First-principles data

InNaSi₂O₆ clinopyroxene / DFT-HSE06 / lattice contribution to the thermal conductivity at 300 K, maximum over all directions (Boltzmann transport, HSE06): 6.03 W/m·K
Ag2HgGeTe4 (space group I-4), temperature: 300 / DFT-HSE06 / lattice contribution to the thermal conductivity at 300 K, maximum over all directions (Boltzmann transport, HSE06): 0.77 W/m·K / mean phonon thermal conductivity κ_ph at 300 K for isotopically pure material (Boltzmann transport, HSE06): 0.77 W/m·K / four-phonon scattering fraction for heat-carrying phonons at 300 K (BTE, HSE06): 28.1 % / phonon MFP at 50% of cumulative κ_L at 300 K from the HSE06 Boltzmann transport equation: 52.9 nm / lattice thermal conductivity along the a axis at 300 K from the Boltzmann transport equation with HSE06: 0.77 W/m·K / bb component of the lattice thermal conductivity tensor at 300 K (BTE with HSE06 force constants): 0.77 W/m·K
magnesium zinc telluride (Mg₂ZnTe₃) (space group Cc), temperature: 300 / DFT-HSE06 / lattice contribution to the thermal conductivity at 300 K, maximum over all directions (Boltzmann transport, HSE06): 11.41 W/m·K / mean phonon thermal conductivity κ_ph at 300 K for isotopically pure material (Boltzmann transport, HSE06): 10.99 W/m·K / four-phonon scattering fraction for heat-carrying phonons at 300 K (BTE, HSE06): 16.0 % / phonon MFP at 50% of cumulative κ_L at 300 K from the HSE06 Boltzmann transport equation: 256.7 nm / lattice thermal conductivity along the a axis at 300 K from the Boltzmann transport equation with HSE06: 11.02 W/m·K / bb component of the lattice thermal conductivity tensor at 300 K (BTE with HSE06 force constants): 10.19 W/m·K
perovskite TiCaO₃ (space group Pnma) / DFT-HSE06 / lattice contribution to the thermal conductivity at 300 K, maximum over all directions (Boltzmann transport, HSE06): 3.21 W/m·K
indium aluminum oxide (InAlO₃) (space group P6₃/mmc) / DFT-HSE06 / lattice contribution to the thermal conductivity at 300 K, maximum over all directions (Boltzmann transport, HSE06): 28.78 W/m·K / Δκ_L/κ_L from natural to isotopically pure composition (HSE06, 300 K): 0.16 %
Y2ZrO5 (space group Pnma), temperature: 300 / DFT-HSE06 / lattice contribution to the thermal conductivity at 300 K, maximum over all directions (Boltzmann transport, HSE06): 1.76 W/m·K / mean phonon thermal conductivity κ_ph at 300 K for isotopically pure material (Boltzmann transport, HSE06): 1.60 W/m·K / four-phonon scattering fraction for heat-carrying phonons at 300 K (BTE, HSE06): 15.2 % / phonon MFP at 50% of cumulative κ_L at 300 K from the HSE06 Boltzmann transport equation: 6.3 nm / lattice thermal conductivity along the a axis at 300 K from the Boltzmann transport equation with HSE06: 1.49 W/m·K / bb component of the lattice thermal conductivity tensor at 300 K (BTE with HSE06 force constants): 1.54 W/m·K
yttrium aluminum nitride (YAlN₂) (space group Pmc2₁) / DFT-HSE06 / lattice contribution to the thermal conductivity at 300 K, maximum over all directions (Boltzmann transport, HSE06): 31.34 W/m·K
Mg₂OS (space group Pmmn) / DFT-HSE06 / lattice contribution to the thermal conductivity at 300 K, maximum over all directions (Boltzmann transport, HSE06): 11.15 W/m·K
AlCdSbSe (space group R3m) / DFT-HSE06 / lattice contribution to the thermal conductivity at 300 K, maximum over all directions (Boltzmann transport, HSE06): 9.53 W/m·K
Sr₃BO₃As (space group P6₃/mmc) / DFT-HSE06 / lattice contribution to the thermal conductivity at 300 K, maximum over all directions (Boltzmann transport, HSE06): 2.62 W/m·K
Bi2TiO5 (space group Cmc21), temperature: 300 / DFT-HSE06 / lattice contribution to the thermal conductivity at 300 K, maximum over all directions (Boltzmann transport, HSE06): 1.89 W/m·K / mean phonon thermal conductivity κ_ph at 300 K for isotopically pure material (Boltzmann transport, HSE06): 1.47 W/m·K / four-phonon scattering fraction for heat-carrying phonons at 300 K (BTE, HSE06): 21.9 % / phonon MFP at 50% of cumulative κ_L at 300 K from the HSE06 Boltzmann transport equation: 4.5 nm / lattice thermal conductivity along the a axis at 300 K from the Boltzmann transport equation with HSE06: 1.16 W/m·K / bb component of the lattice thermal conductivity tensor at 300 K (BTE with HSE06 force constants): 1.36 W/m·K
O3-ScNaO₂ (space group R3̄m), temperature: 300 / DFT-HSE06 / lattice contribution to the thermal conductivity at 300 K, maximum over all directions (Boltzmann transport, HSE06): 15.05 W/m·K / mean phonon thermal conductivity κ_ph at 300 K for isotopically pure material (Boltzmann transport, HSE06): 12.24 W/m·K / four-phonon scattering fraction for heat-carrying phonons at 300 K (BTE, HSE06): 9.4 % / phonon MFP at 50% of cumulative κ_L at 300 K from the HSE06 Boltzmann transport equation: 14.5 nm / lattice thermal conductivity along the a axis at 300 K from the Boltzmann transport equation with HSE06: 15.05 W/m·K / bb component of the lattice thermal conductivity tensor at 300 K (BTE with HSE06 force constants): 15.05 W/m·K
La2SbS5 (space group Pbam), temperature: 300 / DFT-HSE06 / lattice contribution to the thermal conductivity at 300 K, maximum over all directions (Boltzmann transport, HSE06): 2.48 W/m·K / mean phonon thermal conductivity κ_ph at 300 K for isotopically pure material (Boltzmann transport, HSE06): 1.71 W/m·K / four-phonon scattering fraction for heat-carrying phonons at 300 K (BTE, HSE06): 9.5 % / phonon MFP at 50% of cumulative κ_L at 300 K from the HSE06 Boltzmann transport equation: 13.6 nm / lattice thermal conductivity along the a axis at 300 K from the Boltzmann transport equation with HSE06: 1.30 W/m·K / bb component of the lattice thermal conductivity tensor at 300 K (BTE with HSE06 force constants): 1.33 W/m·K
silver aluminum selenide (AgAl₅Se₈) (space group P4̄2m) / DFT-HSE06 / lattice contribution to the thermal conductivity at 300 K, maximum over all directions (Boltzmann transport, HSE06): 3.69 W/m·K
monoclinic ScOF (space group P21/c) / DFT-HSE06 / lattice contribution to the thermal conductivity at 300 K, maximum over all directions (Boltzmann transport, HSE06): 8.76 W/m·K
SnCdAg₂Se₂S₂ (space group C2), temperature: 300 / DFT-HSE06 / lattice contribution to the thermal conductivity at 300 K, maximum over all directions (Boltzmann transport, HSE06): 1.04 W/m·K / mean phonon thermal conductivity κ_ph at 300 K for isotopically pure material (Boltzmann transport, HSE06): 0.95 W/m·K / four-phonon scattering fraction for heat-carrying phonons at 300 K (BTE, HSE06): 28.1 % / phonon MFP at 50% of cumulative κ_L at 300 K from the HSE06 Boltzmann transport equation: 40.3 nm / lattice thermal conductivity along the a axis at 300 K from the Boltzmann transport equation with HSE06: 0.96 W/m·K / bb component of the lattice thermal conductivity tensor at 300 K (BTE with HSE06 force constants): 0.97 W/m·K